DFT results

InGaZnO4 (amorphous, quench rate = 270 K/ps), O atom (neighbours Ga at 1.82 Å (which has 4 O), Ga at 1.86 Å (4 O), Zn at 1.98 Å (5 O); 3.28 Å from the defect) at an O vacancy (charge 0; the missing O was bonded to 2 In and 2 Zn; nearest metals In at 1.4 Å, Zn at 2.0 Å, Zn at 2.0 Å, Zn at 3.3 Å and Ga at 3.3 Å) by DFT-r2SCAN (remark: such values missed their lab check; a learned potential made the glass; the structure isn't a minimum in HSE06; includes a lasting rearrangement of the glass) → C_Q(¹⁷O) 4.53 MHz, EFG asymmetry parameter η 0.68